[DFT-r2SCAN] monoclinic zirconia (#14), Al_Zr-C_O associate, charge +2, at a 3-fold site of O, C1 symmetry, local vibrational mode: the 2nd highest of 2, mainly a stretch of O-C: proportion of the vibrational mode's kinetic energy localised on the carbon of the defect = 0.64, fraction of the mode's kinetic energy on one O atom 1.39 Å from the defect C atom = 0.27, fraction of the mode's kinetic energy on one O atom 1.34 Å from the defect C atom = 0.06
[DFT-r2SCAN] zinc telluride (#216), Al_Zn-Al_Zn associate, charge 0, Cs symmetry, local vibrational mode: the 3rd highest of 5: fraction of the mode's kinetic energy on the other of the two defect Al atoms = 0.87, mode KE fraction on one Te at 2.66 Å from defect Al (higher of 2 values) = 0.05, lesser of the fractional contributions to the mode kinetic energy from the 2 Te neighbours 2.66 Å away from the Al of the defect = 0.05, angle of the mode eigenvector to a ⟨110⟩ axis at the second of the defect's two aluminum atoms = 0 °
[DFT-r2SCAN] cubic indium phosphide (#216), P_In-Sn_In associate, charge +1, Cs symmetry, local vibrational mode: the 3rd highest of 11, mostly of atoms other than the defect's P, in a phonon gap: weight in the mode's kinetic energy distribution (KED) of a single P at 2.26 Å from the defect P, highest of 3 such atoms = 0.40, mode kinetic energy fraction on the 2nd largest contributor of the 3 P neighbors 2.26 Å from the defect's P = 0.15, proportion of the mode's vibrational kinetic energy localized on one P neighbor 2.26 Å from the P of the defect (3rd highest of 3 such neighbors) = 0.03, mode KE fraction on one nearby P = 0.03
[DFT-r2SCAN] wurtzite zinc oxide, Cu_Zn-Liᵢ associate, charge 0, Cs symmetry, local vibrational mode: the 4th highest of 7 (remark: may lie within the host's longitudinal optical band): proportion of the vibrational mode's kinetic energy localised on the lithium of the defect = 0.27, kinetic energy distribution (KED) fraction for the more strongly contributing of 2 O atoms located 1.85 Å from the defect Li = 0.15, KE(O)/KE(mode) for O at 1.85 Å from defect Li (lower ratio of 2 such atoms) = 0.14, fraction of the mode's kinetic energy on one O atom 2.13 Å from the defect Li atom = 0.12, mode KE fraction on one nearby O = 0.07, fraction of the mode's kinetic energy on one O atom 1.96 Å from the defect Li atom = 0.02